Computed values

double perovskite Ba<sub>2</sub>MgMoO<sub>6</sub>, element: Mo
functional: PBEsol+U+V (U and V by linear response)
largest atomic magnetic moment from PBEsol+U+V: 0.00 μ_B